DFT-r2SCAN gives monoclinic La<sub>2</sub>Ru<sub>2</sub>Ge<sub>2</sub>B (C2/m, no. 12) a reflectivity (450 nm) of 43 %, a reflectivity (550 nm) of 46 %, a reflectivity (633 nm) of 45 % and a reflectivity (650 nm) of 44 %. DFT-HSE06 gives monoclinic C<sub>12</sub>H<sub>10</sub>O<sub>12</sub>Pb<sub>3</sub> (C2/c, no. 15) a theoretical energy gap of 5.31 eV. DFT-r2SCAN predicts that orthorhombic dilead oxycarbonate (P2<sub>1</sub>2<sub>1</sub>2<sub>1</sub>, no. 19) has a pressure derivative of the band gap of -21.9 meV/GPa, a theoretical volume deformation potential of the band gap a<sub>V</sub> of 0.36 eV, a theoretical V(∂E<sub>g</sub>^dir/∂V) of 0.10 eV and an incompressibility K of 16.5 GPa. r²SCAN+U predicts that KCeCdBr₆ (P3̄1c, no. 163) has an electron DOS effective mass of 28 m0, a conduction band effective density of states N<sub>c</sub> at 300 K of 3.8e+21 cm⁻³, an energy separation to the next conduction band of the same spin of 0.00 eV, an exchange splitting between the conduction band minima of the two spin channels of 0.57 eV, a hole density-of-states effective mass of 23 m0 and a N<sub>V</sub> (300 K) of 2.9e+21 cm⁻³. r²SCAN+U predicts that Na2UNbO6 (P4mm) has an O 2p orbital occupancy per atom of 4.8 and a VBM-referenced center of mass of the occupied O 2p partial DOS of -3.05 eV. DFT-HSE06 gives monoclinic BaCo<sub>3</sub>O<sub>6</sub> (C2/m, no. 12) a theoretical lowest direct bandgap of 2.76 eV. DFT-r2SCAN gives BaIn3 (P63/mmc) a barium 5d density of states at the Fermi energy per eV per barium atom of 0.64, an indium 5s density of states at the Fermi energy per eV per indium atom of 0.043 and an indium 5p density of states at the Fermi energy per eV per indium atom of 0.41. DFT-r2SCAN gives orthorhombic TlZn<sub>2</sub>F<sub>5</sub> (Cmcm, no. 63) a conduction-band effective mass along b of 0.79 m0, an electron effective mass along c of 0.82 m0 and an a-axis electron effective mass of 0.85 m0. r²SCAN+rVV10 predicts that triclinic C<sub>24</sub>H<sub>24</sub>I<sub>2</sub>S<sub>2</sub>Si<sub>2</sub> (P-1, no. 2) has a VBM-referenced center of mass of the occupied I 5p partial DOS of -2.93 eV. DFT-r2SCAN predicts that tetragonal MnAu<sub>5</sub> (P4/mmm, no. 123) has a Mn atomic magnetic moment μ(Mn) of 4.15 μ_B. r²SCAN+U gives tetragonal Cd<sub>2</sub>NiF<sub>6</sub> (P4<sub>2</sub>/mnm, no. 136) a theoretical energy gap of 3.47 eV. DFT-r2SCAN predicts that tetragonal Ba<sub>2</sub>AuIn<sub>4</sub>Ge<sub>3</sub> (P-4m2, no. 115) has a formation energy of -0.45 eV/atom. DFT-r2SCAN gives tetragonal SrPd<sub>4</sub>Ga<sub>2</sub> (P4<sub>2</sub>/mnm, no. 136) a plasma energy of 4.46 eV, a root-mean-square Fermi velocity of 5.66 ×10⁵ m/s, a λ × ρ<sub>0</sub> of 15.2 ×10⁻¹⁶ Ω m², a minimum plasma energy ħω_p of 4.02 eV, an ω<sub>p</sub>,max of 5.24 eV and a ρ<sub>0λ</sub> along the best axis of 11.4 ×10⁻¹⁶ Ω m². r²SCAN shifted to the HSE06 gap gives rhombohedral NaCeON (R-3m, no. 166) a refractive index n (λ → ∞) of 2.53, an optical dielectric constant of 6.41, a RI at 589 nm of 2.93, a zero-frequency electronic birefringence Δn(0) of 0.194, a birefringence Δn at 589 nm of 0.244 and a lowest photon energy with direct absorption coefficient α<sub>dir</sub> ≥ 1 μm⁻¹ of 2.34 eV. DFT-r2SCAN gives Ca6Ir2In (Immm) a volume per atom of 28.2 A^3/atom. DFT-HSE06 predicts that rhombohedral AuIrSe<sub>2</sub> (R-3m, no. 166) has a theoretical lowest direct bandgap of 2.14 eV, a theoretical band-gap energy (incl. SOC) of 1.45 eV and a theoretical lowest direct bandgap including spin-orbit interaction of 2.07 eV.